Computed values

[RPBE//rev-vdW-DF2] step in which adsorbed CH3NC and adsorbed O react to give adsorbed CH2NC and adsorbed OH on Ru(0001) (remark: not checked against measurements): surface reaction energy ΔE, each adsorbate in its own cell = 0.75 eV
[optB88-vdW//rev-vdW-DF2] SiHOH* dissociation into OH* and SiH* on Mo(111) (remark: not checked against measurements): surface reaction energy ΔE, each adsorbate in its own cell = -0.28 eV